First-principles data

[r²SCAN] Sc2CBr (space group P63/mmc), partner: Mg(0001): work of adhesion at the interface with Mg(0001) calculated with the r2SCAN functional = 1.78 J/m²